Q: What does PET-OMAD-S (machine-learned potential) give for trigonal Zr2Nb2CN in P3m1?
A: The shear modulus (Hill average) is 57.29 GPa, the Young's modulus (Hill average) is 153.8 GPa, the elastic constant C11 is 301.6 GPa, the elastic constant C12 is 85.88 GPa, the elastic constant C13 is 97.94 GPa and the elastic constant C33 is 299.8 GPa.

Q: What does PET-OMAD-S (machine-learned potential) give for trigonal ordered GaP0.375Sb0.625 in P3m1?
A: The shear modulus (Hill average) is 29.50 GPa, the Young's modulus (Hill average) is 75.40 GPa, the elastic constant C11 is 96.07 GPa, the elastic constant C12 is 39.91 GPa, the elastic constant C13 is 29.40 GPa and the elastic constant C33 is 120.9 GPa.